First-principles data

[HSE06] InVO4 (P-1): calculated E_gap = 4.8 eV
[HSE06] KBF4 (Ia-3d): calculated E_gap = 9.5 eV
[r²SCAN+U] Sr4Fe4O11 (Cmmm): calculated E_gap = 0.8 eV
[r2SCAN] PtAlSi (P42/mmc): calculated E_gap = 0.0 eV